At the scalar-relativistic r2SCAN level, an isolated pair of neutral H and Sc atoms (lowest electronic state found) shows a highest occupied orbital energy (0.6 Å apart) of -4.23 eV, a highest occupied orbital energy (0.7 Å apart) of -4.25 eV, a highest occupied orbital energy (0.8 Å apart) of -4.18 eV, a highest occupied orbital energy (0.9 Å apart) of -4.09 eV, a highest occupied orbital energy (1 Å apart) of -4.01 eV and a highest occupied orbital energy (1.1 Å apart) of -3.96 eV. According to scalar-relativistic r2SCAN, an isolated pair of neutral Be and Hf atoms (lowest electronic state found) has a highest occupied orbital energy (1 Å apart) of -4.97 eV, a highest occupied orbital energy (1.1 Å apart) of -4.99 eV, a highest occupied orbital energy (1.2 Å apart) of -4.98 eV, a highest occupied orbital energy (1.3 Å apart) of -4.90 eV, a highest occupied orbital energy (1.4 Å apart) of -4.71 eV and a highest occupied orbital energy (1.5 Å apart) of -4.42 eV. At the scalar-relativistic r2SCAN level, an isolated neutral C–Na atom pair (putative electronic ground state) shows a highest occupied orbital energy (0.7 Å apart) of -3.78 eV, a highest occupied orbital energy (0.8 Å apart) of -2.88 eV, a highest occupied orbital energy (0.9 Å apart) of -3.09 eV, a highest occupied orbital energy (1 Å apart) of -3.22 eV, a highest occupied orbital energy (1.1 Å apart) of -3.25 eV and a highest occupied orbital energy (1.2 Å apart) of -3.22 eV. At the scalar-relativistic r2SCAN level, an isolated pair of neutral Co and Rb atoms (lowest electronic state found) shows a highest occupied orbital energy (1.2 Å apart) of -4.87 eV, a highest occupied orbital energy (1.3 Å apart) of -3.99 eV, a highest occupied orbital energy (1.4 Å apart) of -3.31 eV, a highest occupied orbital energy (1.5 Å apart) of -2.82 eV, a highest occupied orbital energy (1.6 Å apart) of -2.46 eV and a highest occupied orbital energy (1.8 Å apart) of -3.25 eV. At the scalar-relativistic r2SCAN level, an isolated neutral P–Ca atom pair (putative electronic ground state) shows a highest occupied orbital energy (1 Å apart) of -1.98 eV, a highest occupied orbital energy (1.1 Å apart) of -2.83 eV, a highest occupied orbital energy (1.2 Å apart) of -2.91 eV, a highest occupied orbital energy (1.3 Å apart) of -2.99 eV, a highest occupied orbital energy (1.4 Å apart) of -3.11 eV and a highest occupied orbital energy (1.5 Å apart) of -3.06 eV. According to scalar-relativistic r2SCAN, an isolated neutral B–Si atom pair (putative electronic ground state) has a highest occupied orbital energy (0.3 Å apart) of -7.36 eV, a highest occupied orbital energy (0.35 Å apart) of -7.32 eV, a highest occupied orbital energy (0.4 Å apart) of -7.40 eV, a highest occupied orbital energy (0.45 Å apart) of -7.55 eV, a highest occupied orbital energy (0.5 Å apart) of -7.76 eV and a highest occupied orbital energy (0.6 Å apart) of -7.53 eV. At the scalar-relativistic r2SCAN level, an isolated neutral K–Mo atom pair (putative electronic ground state) shows a highest occupied orbital energy (2 Å apart) of -3.40 eV, a highest occupied orbital energy (2.2 Å apart) of -3.13 eV, a highest occupied orbital energy (2.4 Å apart) of -3.03 eV, a highest occupied orbital energy (2.6 Å apart) of -2.98 eV, a highest occupied orbital energy (2.8 Å apart) of -2.94 eV and a highest occupied orbital energy (3 Å apart) of -2.93 eV. According to scalar-relativistic r2SCAN, an isolated neutral Cr–Tc atom pair (putative electronic ground state) has a highest occupied orbital energy (1.2 Å apart) of -3.05 eV, a highest occupied orbital energy (1.3 Å apart) of -2.88 eV, a highest occupied orbital energy (1.4 Å apart) of -2.80 eV, a highest occupied orbital energy (1.5 Å apart) of -3.11 eV, a highest occupied orbital energy (1.6 Å apart) of -3.30 eV and a highest occupied orbital energy (1.8 Å apart) of -3.25 eV. According to scalar-relativistic r2SCAN, an isolated Tl⁰–Tl⁰ atom pair (putative electronic ground state) has a highest occupied orbital energy (1 Å apart) of -7.88 eV, a highest occupied orbital energy (1.1 Å apart) of -6.63 eV, a highest occupied orbital energy (1.2 Å apart) of -5.68 eV, a highest occupied orbital energy (1.3 Å apart) of -5.02 eV, a highest occupied orbital energy (1.4 Å apart) of -5.38 eV and a highest occupied orbital energy (1.5 Å apart) of -5.54 eV. At the scalar-relativistic r2SCAN level, an isolated neutral Si–Ta atom pair (putative electronic ground state) shows a highest occupied orbital energy (0.25 Å apart) of -4.38 eV, a highest occupied orbital energy (0.3 Å apart) of -4.73 eV, a highest occupied orbital energy (0.35 Å apart) of -5.10 eV, a highest occupied orbital energy (0.4 Å apart) of -4.58 eV, a highest occupied orbital energy (0.45 Å apart) of -4.83 eV and a highest occupied orbital energy (0.5 Å apart) of -4.31 eV. According to scalar-relativistic r2SCAN, an isolated neutral Rb–La atom pair (putative electronic ground state) has a highest occupied orbital energy (0.8 Å apart) of -2.97 eV, a highest occupied orbital energy (0.9 Å apart) of -2.87 eV, a highest occupied orbital energy (1 Å apart) of -2.88 eV, a highest occupied orbital energy (1.1 Å apart) of -3.03 eV, a highest occupied orbital energy (1.2 Å apart) of -3.18 eV and a highest occupied orbital energy (1.3 Å apart) of -3.29 eV. According to scalar-relativistic r2SCAN, an isolated neutral Rb–Cs atom pair (putative electronic ground state) has a highest occupied orbital energy (2.4 Å apart) of -2.58 eV, a highest occupied orbital energy (2.6 Å apart) of -2.58 eV, a highest occupied orbital energy (2.8 Å apart) of -2.57 eV, a highest occupied orbital energy (3 Å apart) of -2.56 eV, a highest occupied orbital energy (3.25 Å apart) of -2.54 eV and a highest occupied orbital energy (3.5 Å apart) of -2.49 eV.